tetragonal strontium bismuth oxide Sr13Bi6O4 (space group P4mm) by r2SCAN → cell volume per atom 30.8 Å³ per atom